First-principles data

| formula | system | functional | result |
|---|---|---|---|
| bare Cu(111) | full inhibitor layer of butylphosphonic acid (bound by BuPO3H2 → PC4H10O3* + ½ H2), 1.48 nm² cell, 5.4 molecules per nm² | r²SCAN+rVV10 | work function 3.67 eV |
| adlayer of Cp on Si/Ti-terminated C54-TiSi2(131) (axes a < b < c) | 1.11 nm² surface supercell | rev-vdW-DF2 | work function (0.9 per nm²) 4.24 eV; mean Bader charge per adsorbate (0.9 per nm²) -0.48 e; work function (1.8 per nm²) 4.16 eV; mean Bader charge per adsorbate (1.8 per nm²) -0.50 e; work function (2.7 per nm²) 4.21 eV; mean Bader charge per adsorbate (2.7 per nm²) -0.52 e |